With rev-vdW-DF2, we obtain for BiPbSbTe₄ (space group P2₁/m) a cell volume per atom of 34.0 Å^3/atom. With SCAN, we obtain for ZrMn2Zn3 (space group P4/mmm) a magnetic moment of 0.00 μB per atom. With SevenNet-l3i5 (machine-learned potential), we obtain for AlAs₄In₆P₃ (space group R3m) a lowest q = 0 optical phonon frequency ν_opt (minus sign if imaginary) of -46.42 cm-1. With PET-OMat-S (machine-learned potential), we obtain for AgNi₇ (space group Fm-3m) a ΔH_f of 0.14 eV/atom.